At the BLYP level, Zr<sub>4</sub>MnFe<sub>3</sub> in P4/mmm, no. 123 shows a theoretical VBM–CBM gap of 0.00 eV. According to r²SCAN, B27-titanium monoboride has a formation energy per atom of -0.89 eV per atom. In the lab, it shows a formation enthalpy of -38.3 kcal/mol (298 K, high-temperature equilibrium). At the PBEsol level, Al<sub>2</sub>SbAs in P-6m2, no. 187 (superlattice with 3/3 periodicity) shows a formation energy per atom of -0.11 eV per atom. According to PET-OMat-S (machine-learned potential), SrAgIn<sub>2</sub>Sn in I4mm, no. 107 has a B<sub>0</sub> of 40 GPa. According to r²SCAN, CoNiIr<sub>4</sub>Si<sub>4</sub> in P-3m1, no. 164 (superlattice with 1/1 periodicity) has a density ρ of 12.50 g/cc, a mean nearest-neighbour distance of 2.376 Å, a unit cell dimension a of 3.916 Å, a c-axis lattice parameter of 9.992 Å, an average nearest-neighbor distance around Ni (CN = 6) of 2.444 Å and an average nearest-neighbor distance around Co (CN = 6) of 2.432 Å. At the HSE06 level, TiPtSi<sub>2</sub> in Cmcm, no. 63 shows a theoretical VBM–CBM gap of 0.00 eV. At the PET-OMAD-S (machine-learned potential) level, In<sub>2</sub>Ag<sub>3</sub>Au<sub>3</sub>Sb<sub>2</sub> in P2<sub>1</sub>/m, no. 11 (superlattice with 2/2 periodicity) (remark: doubtful: it relaxed to a cell whose proportions differ from the given one's by over 8%) shows a cell volume per atom of 20.3 A^3/atom. At the LDA (VWN) level, HfCu in P4/nmm, no. 129 shows a near-Fermi-level density of states (DOS, window half-width ≈ 0.4 eV) of 0.530 states/eV per atom. At the HLE17 level, Zr<sub>2</sub>HfGeO<sub>8</sub> in I-4, no. 82 (superlattice with 1/1 periodicity) shows a theoretical VBM–CBM gap of 4.47 eV. According to LAK, a two-dimensional crystal of chromium sulfide chloride (parallel-stacked bilayer, Cl on top of Cl) has a net magnetic moment μ of 1.00 μB/atom. At the MGGAC level, Mn<sub>2</sub>Co<sub>4</sub>AlGe in P4/mmm, no. 123 (superlattice with 1/1 periodicity) shows a net magnetic moment μ of 1.14 μB/atom. At the PET-MAD-S 1.6 (machine-learned potential) level, Hf4GaGe in P4/nbm (1 + 1 superlattice) shows a formation energy per atom of -0.62 eV per atom.